DFT results

PET-OMat-S (machine-learned potential) run on In2AgAu3Sn3 (P3m1) finished: ΔHf = -0.18 eV/atom
SevenNet-0 (machine-learned potential) run on MgCdZn2TeSe3 (Pm) finished: ΔHf = -0.73 eV/atom
SCAN+rVV10 run on RhCoAl2 (Fm-3m) finished: ΔHf = -0.98 eV/atom
PET-OMAD-S (machine-learned potential) run on Ca2LaNaSe4 (Cmmm) finished: ΔHf = -1.83 eV/atom